First-principles data

PET-OMat-S (machine-learned potential) gives PtAg (P6$_{3}$/mmc) a bulk modulus of 158 GPa.